Calculated properties

Calculations on orthorhombic SrNaPO4 [Pnma] with r2SCAN+rVV10 yield a density of 3.42 g/cm³, an energy above competing phases of 22 meV/atom and a cohesive energy of 5.47 eV/atom.